First-principles data

| Formula | Space group | Case | Method | Remark | Ir site-projected magnetic moment inside the PAW augmentation sphere, defect charge +3 [μB] | Ir site-projected magnetic moment inside the PAW augmentation sphere, defect charge +1 [μB] | Ir site-projected magnetic moment inside the PAW augmentation sphere, defect charge -2 [μB] | Ir site-projected magnetic moment inside the PAW augmentation sphere, defect charge -3 [μB] |
|---|---|---|---|---|---|---|---|---|
| ScAl7N8 | Cm, #8 | point defect Ir_Al, atomically ordered alloy, substitution at the 2a Wyckoff site, 4 neighbouring N atoms, average site–N distance 1.91 Å | r2SCAN | the spin is unsure | 0.42 | 0.52 | 1.15 | 0.53 |